First-principles data

crystal; symmetry; case; method; remark; result
interstitial boron at the coincidence boundary between RuAl(110) and the Ta-terminated (0001) surface of WC-type TaN; -; 1.51 nm² of interface per solute atom, surface cell ratio 6:10, relative rotation 24.7°, residual TaN strain 1.6% / -0.5%; r2SCAN meta-GGA; "not checked against measurements; an idealized interface, with no sites tried inside the TaN; its electronic state is unsure; the host has moments that may be an artifact; the conductor would break within itself first"; free-surface segregation energy from an interstitial site in bulk RuAl (negative if bound) (solute on the TaN fracture surface) -1.04 eV
the aqueous cleavage of the Si-Si bond of Si(SiH3)2(OH)-SiH3 (a cluster model of silicon) by water; -; 6 further explicit waters, in pure water, associative path; ωB97M-V/SMD//B3LYP-D4; this method missed its lab check; "electronic energy of the reactant complex relative to the separated reactants -44.3 kJ/mol; electronic energy of the first transition state relative to the separated reactants (Si-O forms and 2 H transfers) 33.8 kJ/mol; electronic energy of the first intermediate relative to the separated reactants (adduct) 22.4 kJ/mol; electronic energy of the second transition state relative to the separated reactants (Si-Si breaks and H transfer) 38.2 kJ/mol; electronic energy of the second intermediate relative to the separated reactants (with the bond broken and a new group on the center) 25.5 kJ/mol; electronic energy of the third transition state relative to the separated reactants (H transfer) 37.8 kJ/mol"
fcc silver; -; substitutional Sc dopant; r2SCAN meta-GGA; the same calculation in PBEsol missed its lab check; "relaxation volume 3.3 Å³; slope of the formation energy with tensile biaxial strain in the (111) plane -23 meV/%; slope of the formation energy with tensile strain under uniaxial stress along [100] -3 meV/%"
low quartz (silica); -; interstitial N, spin-polarized, total moment 0 μB at charge state -1 and 1 μB at charge state -2, not the lowest-energy structure but a metastable one at charge state -1; HSE06 hybrid DFT; "a lower electronic state was found; one charge is never the lowest (negative U); one vibration describes it poorly; such barriers missed their lab check, and real ones can be far lower"; classical capture barrier from the configuration-coordinate curves (electron capture at charge -1) 0.54 eV
a-In–Ga–Zn–O with cation ratio In:Ga:Zn = 1:1:4; -; "Zn atom (bonded to 4 O; to 5 O without the defect; 2.49 Å from the defect) at an O vacancy holding one H (charge +1; as H on metal; the missing O was bonded to 1 Ga and 3 Zn; nearest metals Ga at 1.7 Å, Zn at 1.9 Å, Zn at 2.5 Å, Zn at 2.6 Å and Zn at 3.2 Å)"; HSE06 on r²SCAN geometries; "such values missed their lab check; a learned potential made the glass; includes a lasting rearrangement of the glass"; quadrupole coupling C_Q of ⁶⁷Zn 24.4 MHz
Pt; Fm-3m; free-standing 0.69 nm thick (110) film, 5 atomic layers; r²SCAN on rescaled PBEsol geometries; -; density of states at the Fermi level 2.15 states/(eV atom)
gas-phase reaction Fe(C2H4)(CO)4 → Fe(C2H4)(CO)3 + CO; -; -; ωB97M-V//PBE0-D3(BJ); "this method missed its lab check; unsure, as CCSD(T) disagrees; a ground state's spin is unsure"; "bond dissociation enthalpy at 298 K 127.0 kJ/mol; Gibbs energy of reaction at 298 K and 1 bar 69 kJ/mol; Gibbs energy of reaction at 500 K and 1 bar 30 kJ/mol; Gibbs energy of reaction at 700 K and 1 bar -9 kJ/mol"
inner-site O_S defect in an isolated TiS3 monolayer; -; -; HSE06 hybrid DFT; "a lower bound, as the guest's own compounds aren't counted; not checked against measurements"; "formation energy when neutral (Ti-rich, with O from O2 gas) -2.92 eV; formation energy when neutral (S-rich, with O from O2 gas) -1.42 eV"
gaseous V(NEtMe)4; -; name: tetrakis(ethylmethylamido)vanadium; B2GP-PLYP-D3(BJ)//ωB97X-D3(BJ); not checked against measurements; "vertical ionization energy 5.67 eV; adiabatic ionization energy 4.87 eV; adiabatic electron affinity 0.20 eV; anion vertical detachment energy 0.61 eV"
a-InGaZnO4 model prepared by cooling at 270 K/ps; -; "Zn atom (bonded to 4 O; 3.82 Å from the defect) at an O vacancy (charge +2; the missing O was bonded to 2 In and 1 Ga; nearest metals In at 2.6 Å, In at 2.6 Å, Zn at 2.8 Å, In at 2.9 Å and Ga at 3.1 Å)"; r2SCAN meta-GGA; "such values missed their lab check; a learned potential made the glass"; "quadrupole coupling C_Q of ⁶⁷Zn 42.9 MHz; field-gradient asymmetry η 0.42"
CH3C(CH3)CH3* dissociation into CH3CCH3* and CH3* on the N/Ti-terminated TiN(100) surface; -; -; harmonic transition-state theory on RPBE//rev-vdW-DF2; -; "log10 of the forward rate constant in s⁻¹ (200 °C) -8.6; log10 of the forward rate constant in s⁻¹ (300 °C) -4.7; log10 of the forward rate constant in s⁻¹ (400 °C) -2.0; log10 of the backward rate constant in s⁻¹ (300 °C, per site at unit coverages) 6.8"
strontium-doped tetragonal ZrO2 (space group P42/nmc) with Sr on 9.38% of its cation sites and compensating vacancies on 4.69% of its O sites; -; 0 GPa, Zr29Sr3O61 quasirandom supercell, single configuration; r²SCAN+rVV10; "the tetragonal cell is distorted, and is tetragonal only on average; the cell is held, and may deform if free; nearer to cubic than to tetragonal"; "mean Born effective charge of Sr 2.59 e; mean Born effective charge of Zr 5.35 e; mean Born effective charge of O -2.67 e"